Simulation summary

DFT-r2SCAN gives NaTc3As2 [C2/m] a cell volume per atom of 18.1 Å³/atom.

r2SCAN+rVV10 predicts that a NdAsTe(1 0 1) slab [Pnma] (remark: 4f levels left out) has a VBM depth below vacuum of 4.23 eV.

the study of a defect (r2SCAN+rVV10, against HSE06's band edges) gives interstitial Cu in TiGeTe6 [C2/m] a defect formation energy at mid-gap under the most favorable growth conditions of 0.65 eV and an interstitial E_f at EF = Eg/2 (elemental chemical potential) of 0.42 eV.

DFT-r2SCAN gives LaCu3Fe4O12 [Im-3] an E_form of -1.58 eV/atom.

DFT-r2SCAN gives NaYAu2 [Fm-3m] (no spin) a B0 of 71 GPa.

DFT-r2SCAN gives Ti4TaC4 [C2/m] a cell volume per atom of 11.5 Å³/atom.

DFT-r2SCAN gives Ti4Ni4Ge7 [I4/mmm] a magnetization M of 0.00 Bohr magnetons per atom.

r2SCAN+U+rVV10 predicts that La4PtO8 [C2/m] has a magnetization M of 0.00 Bohr magnetons per atom.